According to HSE06+D3(BJ), Sn₃Ta₂Te₁₀ in P3̄m1, #164 (+3% biaxial strain in the (0001) plane, other dimensions held) has a computed band gap of 0.00 eV.
According to PBEsol, MnZn₁₂ in Im3̄, #204 (on the lattice of MnAl12) has a DOS within ~0.4 eV of EF of 0.423 states/eV per atom, a spin polarization near the Fermi level of -12.04 % and a largest on-site spin moment of 2.940 Bohr magnetons.
According to DD-RSH-CAM, B₂Ba₂MnO₆ in C2/m, #12 (spins alternating (010) planes) has a net magnetization of 0.00 μ_B/atom.
According to PET-OMat-S (machine-learned potential), Au₃Ge in I4/mmm, #139 has a lowest optical phonon frequency at Γ (imaginary shown as negative) of 53.33 cm⁻¹.
According to HSE06+BSE, AlHfLaO₅ in C2/c, #15 has a spectral reflectance at 589 nm of 11.61 % and a real part of the complex refractive index at 589 nm of 2.034.
At the r²SCAN+D3(BJ)-ATM level, C₄H₁₀N₄S₂ in P2₁/c, #14 shows a formation enthalpy of -0.11 eV per atom.
According to mBJ, Ge₃O₈Zr in C2/m, #12 has an electron effective mass m* of 0.39 m_e.
At the PET-OMat-S (machine-learned potential) level, LaMn₇O₁₂ in Im3̄, #204 (at 8 GPa) shows a V/N of 10.4 Å3/atom.